Simulation summary

RPBE//r2SCAN+rVV10 predicts that the reaction PH2* → PH* + H* (decomposition of an adsorbed fragment; the group's H moves to a surface Si atom that is two bonds from its site, and its P atom bonds to a surface Si atom that is two bonds from its site) at the two atoms of one dimer (Ge-PH2 and Ge-H) on Si(001) 2×1 surface without co-adsorbates (2.36 nm² simulation cell) (remark: r2SCAN+rVV10 missed its lab check on barriers; a bare dimer is flat rather than buckled in some state) has an activation barrier of 1.02 eV and a reverse barrier of 1.15 eV.

r2SCAN+rVV10 gives the reaction H(g) + Cl* → HCl(g) (abstraction by a radical) at a surface Si atom that is rebonded to a step on Si(001)-(2×1):Cl with rebonded SB steps (4.73 nm² simulation cell) (remark: this method missed its lab check on barriers) an activation barrier (from the adsorbed state) of 0.24 eV, a transition-state energy (relative to the separated reactants) of 0.18 eV, a reverse barrier (from the adsorbed products) of 0.69 eV and an overall barrier (largest rise from any state to a later one, desorption included) of 0.24 eV.

HSE06-D3(BJ)//r2SCAN+rVV10 with a ωB97M-V cluster correction gives the etch step (*Ge)3GeCl + H2O(g) → (*Ge)2GeCl(OH) + *GeH (H2O breaking the Ge-Ge back bond) on Ge(111) with a single chlorine atom chemisorbed on each first-layer germanium atom (lateral cell size: 1.25 nm²) (remark: r2SCAN+rVV10 missed its lab check on barriers) an activation barrier (from the adsorbed state) of 2.44 eV, a transition-state energy (relative to the separated reactants) of 2.32 eV, a reverse barrier of 1.23 eV and an overall barrier (largest rise from any state to a later one) of 2.44 eV.

HSE06-D3(BJ)//r2SCAN+rVV10 with a CCSD(T) cluster correction predicts that the etch step (*O)2Si(CH3)2 + HCl(g) → (*O)2SiCl(CH3) + CH4(g) (HCl replacing CH3) on a-SiO$_2$ with 4.1 Si-CH$_3$ groups/nm² (central Si with r(Si–O) = 1.64, 1.65 Å and r(Si–C) = 1.84, 1.85 Å before reaction, scissile bond 1.84 Å, A$_{cell}$ = 1.45 nm²) (remark: r2SCAN+rVV10 missed its lab check on barriers; may include the release of crowding strain; one patch of a glass that a learned potential made; one site of one small amorphous model) has an activation barrier (from the adsorbed state) of 2.06 eV, a transition-state energy (relative to the separated reactants) of 1.78 eV and a reverse barrier (from the adsorbed products) of 3.29 eV.

r2SCAN+rVV10 gives the reaction O-H* + WCl5 → O-WCl4* + HCl on amorphous Al$_2$O$_3$ surface with an OH density of 7.2 nm⁻² (1.11 nm² periodic slab model) (remark: this method missed its lab check on barriers; a lower path may exist; includes a surface proton's move; one patch of a glass that a learned potential made; the adsorbed molecule has a nearly broken bond; the slab has a lower form) an activation barrier (from the adsorbed state) of 0.85 eV.

ωB97M-V//r2SCAN+rVV10 gives the reaction Ru(dmbd)(CO)2* + H2 → RuH(CO)2(dmbd·H)* on amorphous Si3N4 with 4.3 NH2 and 4.3 NH per nm², carrying the product of Ru(dmbd)(CO)3 → Ru(dmbd)(CO)2* + CO (1.16 nm² periodic slab model) (remark: not checked against measurements; a higher saddle may lie on the way; its edge-sharing tetrahedra may be unusually reactive; one patch of a glass that a learned potential made; the slab has a lower form) an activation barrier (from the adsorbed state) of 0.97 eV and a transition-state energy (relative to the separated reactants) of 0.87 eV.

r2SCAN+rVV10 gives the reaction [C4H9S]* + TiCl4 → Cl* + [C4H9S]TiCl3 at a full inhibitor layer of butanethiol (bound by BuSH → C4H9S* + ½ H2; 5.6 per nm²), less one molecule per cell, on pristine (100) surface of TiN (1.78 nm² periodic slab model) (remark: not checked against measurements; from a constrained structure, not a true saddle; its electronic state is in doubt; the reference layer relaxed to a lower form) an activation barrier (from the adsorbed state) of 0.88 eV.

r2SCAN+rVV10 predicts that the etch step CH3Cl(g) → CH3 (on 1 Si) + Cl (on 1 Si) (CH3Cl breaking its C-Cl bond) on clean CoSi$_2$(111) surface terminated by a Si-Co-Si trilayer (in-plane supercell area: 1.10 nm2) (remark: not checked against measurements; a structure isn't fully relaxed; its electronic state is in doubt) has an activation barrier (from the adsorbed state) of 0.88 eV, a transition-state energy (relative to the separated reactants) of 0.56 eV, a reverse barrier of 2.70 eV and an overall barrier (largest rise from any state to a later one) of 0.88 eV.